Simulation summary

According to r²SCAN+rVV10, β-NiMn has a density of states N(E) averaged over approximately E_F ± 0.4 eV of 0.501 states/eV per atom, a spin polarization ratio near the Fermi energy of -37.93 % and a largest atomic spin magnetic moment of 3.833 μB.